1. MgCd2C3N6 [C2/m, #12]: r2SCAN mean distance from Mg to its 6 nearest neighbours 2.206 Å, mean distance from Cd to its 6 nearest neighbours 2.377 Å
2. Mg3Cd3HfO8 [C2/m, #12]: r2SCAN mean distance from Mg to its 6 nearest neighbours 2.234 Å, mean distance from Cd to its 6 nearest neighbours 2.299 Å
3. Ca2Mg2AsSe2Cl [Imm2, #44]: HSE06 mean distance from Mg to its 6 nearest neighbours 2.859 Å
4. Mg2ZnC3N6 [C2/m, #12]: r2SCAN mean distance from Mg to its 6 nearest neighbours 2.187 Å, mean distance from Zn to its 6 nearest neighbours 2.187 Å
5. Mg2HfTiN4 [P2/m, #10]: HSE06 mean distance from Mg to its 6 nearest neighbours 2.240 Å